amorphous HfO$_2$ film surface with an areal OH density of 6.7/nm², reaction O-H* + HfCp(NMe2)3 → O-Hf(C5H5)(NMe2)2* + HNMe2 (HfCp(NMe2)3 = (cyclopentadienyl)tris(dimethylamido)hafnium) at a full inhibitor layer of pivalic acid (bound by tBuCOOH + OH* → C5H9O2* + H2O; 3.3 per nm²), less one molecule per cell,, 10 Pa gas pressure, 1.19 nm² cell by transition-state theory on r2SCAN+rVV10 (remark: not checked against measurements; one patch of a glass that a learned potential made; with estimated vibrations) → log10(A / s⁻¹) for the reaction from the adsorbed state at 250 °C 8.1, log10 of the rate constant from the adsorbed state in s⁻¹ at 250 °C -12.7
the reaction 17 NiSi(s) + Ni(tmeda)Cl2(g) → 9 Ni2Si(s) + 1/2 Si3N4(s) + 6 SiC(s) + 1/2 SiCl4(g) + 8 H2(g), tmeda: tetramethylethylenediamine by rev-vdW-DF2 (remark: this method missed its lab check, putting depositions too far uphill) → reaction energy from total electronic energies -3.91 eV, reaction free energy at 200 °C with each gas at 1 bar -9.86 eV, reaction free energy at 300 °C with each gas at 1 bar -10.74 eV, reaction free energy at 400 °C with each gas at 1 bar -11.61 eV
Cu (space group Fm$\bar{3}$m), Cu vacancy at the unstable stacking fault for 1/2[1$\bar{1}$0](110) slip by RPBE on r2SCAN geometries (remark: not checked against measurements) → segregation energy at the site closest to the fault plane (negative = bound) -0.823 eV
bond scission of adsorbed CH$_2$CHCH that gives CH$_2$CHC* and H* on iridium (211) by RPBE//rev-vdW-DF2 → activation barrier relative to the adsorbed reactant 0.97 eV
amorphous InGaZnO$_4$ with a low mass density of 5.53 g cm⁻³, Ga atom (bonded to 4 O; 2.95 Å from the defect) at interstitial H (charge +1; as a hydroxyl; nearest metals In at 2.7 Å, In at 2.7 Å, Ga at 2.9 Å, In at 3.6 Å and Ga at 4.0 Å) by LAK on r2SCAN geometries (remark: such values missed their lab check; a learned potential made the glass) → ⁷¹Ga quadrupole coupling constant (C_Q) 16.0 MHz
ZrO$_2$ (polar orthorhombic Pca2₁) doped with Al on 18.8% of the cation sublattice and charge-balanced by vacancies on 4.69% of O sites, fully relaxed, one Zr$_{26}$Al$_6$O$_{61}$ special quasirandom structure (SQS), single-domain, x_1 along the long axis and x_3 along P, with P referenced to fluorite by r2SCAN (remark: not checked against measurements; the polar phase is strongly distorted) → e$_{31}$ -0.44 C/m2, e$_{32}$ -1.03 C/m2, e$_{15}$ 0.00 C/m2, e$_{24}$ 1.13 C/m2
clean Ru(0001), Cl atom (bonded to 3 Ru of the surface; one of 2 alike) of the adsorbed product of the step WCl4* → WCl3* + Cl* (earlier: WCl5 dissociates at its bond to Cl), coverage = 0.99/nm2 by RPBE ΔSCF on r2SCAN+rVV10 geometries (remark: not checked against measurements; the product may have lower forms) → Cl 2p3/2 XPS chemical shift referenced to Cl bonded to H in the free HCl molecule after addition of the adsorbate-free surface's work function -3.61 eV
atomic zinc adsorbed on cobalt (0001) by detailed balance with unit sticking on optB88-vdW//rev-vdW-DF2 (remark: the same calculation in rev-vdW-DF2 missed its lab check on binding energies) → lg(k$_{des}$/s⁻¹) at T = 200 °C -0.4, lg(k$_{des}$/s⁻¹) at T = 300 °C 2.0, lg(k$_{des}$/s⁻¹) at T = 400 °C 3.7
OH/NH-terminated β-Si$_3$N$_4$(0001) (6.0 OH/nm², 6.0 NH/nm²), etch step (*N)2(*NH)SiF + HCl(g) → (*N)2SiClF···*NH2 (HCl adding across the Si-N back bond (to *NH)), in-plane cell area of 1.50 nm² by RPBE//r2SCAN+rVV10 (remark: not checked against measurements; the surface is metastable, as it has a lower form) → E$_{ads}$ = E(surface + reactant) − E(surface) − E(reactant) 0.09 eV, energy of reaction (infinitely separated reactants to product) 1.45 eV
the gas-phase ligand exchange WF6 + Al(C2H5)3 → W(C2H5)F5 + Al(C2H5)2F by ωB97X-D3(BJ) → ΔS of reaction at 1 bar and 298 K 29.6 J/(mol K), zero-point energy correction to the reaction enthalpy 2.4 kJ mol⁻¹
gaseous Pt(CO)2(SMe2), name: dicarbonyl(dimethyl sulfide)platinum by PBE0-D3(BJ)//ωB97X-D3(BJ) (remark: not checked against measurements) → vertical ionization potential 8.05 eV, adiabatic ionization energy 7.35 eV, EA_vert 0.38 eV, adiabatic electron affinity 0.55 eV, anion vertical electron detachment energy (VEDE) 0.72 eV
Zn substituting for Ni at the Σ5 (310)[001] symmetric tilt grain boundary in CsCl-type NiAl, 1.29 solute atoms per nm² by r2SCAN → nearest-neighbor Zn-Ni distance (shortest) 2.31 Å, nearest-neighbor Zn-Al distance (shortest) 2.57 Å, extra boundary-normal displacement of the grains compared with the clean boundary (positive = expansion) 0.03 Å
4H-SiC (space group P63mc), interstitial F, 4H polytype, charge -1 by HSE06 (remark: from a small supercell, whose images affect the defect strongly) → on-site IFC of F (softest axis) 14.9 eV/Å², middle eigenvalue of the on-site force-constant matrix of F 16.9 eV/Å², on-site force constant of F along the stiffest direction 16.9 eV/Å²
gaseous Rh(allyl)(CO)3⁺, doublet, cation of: (allyl)tricarbonylrhodium by ωB97X-D3(BJ) → shortest center-to-ligand Rh-C distance 2.008 Å, center-to-ligand d$_{max}$(Rh–C) 2.213 Å, smallest angle between two Rh–C bonds at the same Rh atom 95 degrees, maximum C-Rh-C angle 100 degrees, smallest C-Rh-allyl angle 100 degrees, largest C-Rh-allyl angle 128 degrees
reaction Ti(CH3)CpCl2* → TiCpCl2* + CH3* on Al-terminated Al3Ti(110) by harmonic transition-state theory on optB88-vdW//rev-vdW-DF2 (remark: the same calculation in rev-vdW-DF2 missed its lab check on barriers; the barrier may be far too high, as the path may not begin at the reactant's lowest pose; only an estimate, as no saddle converged) → log10 of the forward rate constant in s⁻¹ at 200 °C 8.0, log10 of the forward rate constant in s⁻¹ at 300 °C 8.8, log10 of the forward rate constant in s⁻¹ at 400 °C 9.4, log₁₀(k_−1/s⁻¹), reverse step, per site with θ = 1 for each reacting adsorbate, T = 300 °C 2.1
V_O with 2 added H near the a-Al$_2$O$_3$/a-InGaZnO$_4$ interface, 2.5 Å into the a-InGaZnO$_4$ from interface 2 by HSE06 (remark: one site in one model; a nearby site is lower; a lower state of another sort isn't counted; a lower structure may be missing; the passivant doesn't stay bonded at the defect; includes a wider rearrangement of the stack; an unsure charge correction; not checked against measurements) → E$_b$ relative to 2 free H atoms (positive if bound), E$_F$ at the VBM of a-InGaZnO$_4$ 10.64 eV, energy required to remove 2 H as free atoms, with E$_F$ at the mid-gap of amorphous InGaZnO$_4$ 8.02 eV
amorphous ternary oxide containing indium and zinc in a mole ratio of 1 to 3, O atom (bonded to 1 In and 3 Zn; 3.42 Å from the defect) at interstitial H (charge +1; as a hydroxyl; nearest metals Zn at 2.4 Å, Zn at 2.4 Å, Zn at 2.5 Å, Zn at 2.9 Å and Zn at 2.9 Å) by r2SCAN (remark: not checked against measurements; a learned potential made the glass; without the cell's charged background, about 0.2 eV higher per unit of positive charge; with the core hole its sign may differ) → initial-state contribution to the O 1s binding energy shift from the average over O atoms in the defect-free film 0.56 eV, initial-state oxygen 1s core-electron binding energy minus that of the same atom without the defect 0.10 eV
migration of O along a Σ3 [1$\bar{1}$0](112) symmetric tilt grain boundary in fcc-Al by PBEsol (remark: the same calculation in r2SCAN missed its lab check) → interstitial O migration energy along [1$\bar{1}$0] 0.39 eV, interstitial O migration energy along [11$\bar{1}$] 0.93 eV
freestanding (100)-oriented film of rocksalt MgO (Fm-3m, 6 cation layers thick), clean surface by r2SCAN on r2SCAN+rVV10 geometries (remark: not checked against measurements) → E$_{surf}$ (mean of both faces) 1.10 J m⁻², energy relative to the bulk rock salt (Fm-3m) phase 200.0 meV per cation, magnitude of the vacuum potential step across the slab 0.01 eV
gaseous IrBr, name: iridium monobromide by ωB97X-D3(BJ) → distance between the iridium and bromine atoms 2.308 Å
gaseous Rh(CO)3, name: tricarbonylrhodium by ωB97M-V//ωB97X-D3(BJ) → √⟨r²⟩ of the orbital emptied upon vertical ionization 1.8 Å
asymmetric 46.4° grain boundary (12 -11 5)/(16 -3 -5) (Σ29) in bcc Mo by PBEsol + Landauer transport (remark: the same calculation in r2SCAN missed its lab check) → resistance-area product 0.923 fΩ m², average electron reflection coefficient, incident from the (12 $\bar{1}$1 5) grain 52.9 %, average electron reflection coefficient, incident from the (16 $\bar{3}$ $\bar{5}$) grain 54.0 %, Landauer conductance per unit cross-sectional area 0.5797 ×10¹⁵ S/m²
polar orthorhombic (Pca21) HfO2 with Al on 3.12% of the cation sites, Sc on 3.12% of the cation sites and compensating vacancies on 1.56% of the O sites, stress-free, one quasi-random Hf30AlScO63 cell, uniform polarization reversal with the polar and spacer layers swapping roles by r2SCAN (remark: not checked against measurements) → energy difference between the reversed and initial states at fixed dopant positions 13.6 meV per formula unit, half the switched polarization along c 48.3 μC cm⁻²
Mg replacing Si at the (112)[1$\bar{1}$0] STGB in C11b MoSi$_2$, solute on the most highly compressed Si site, 0.82 nm² of boundary per solute atom by r2SCAN (remark: not checked against measurements) → segregation energy relative to a substitutional site in bulk MoSi$_2$ (negative = favorable segregation) 0.03 eV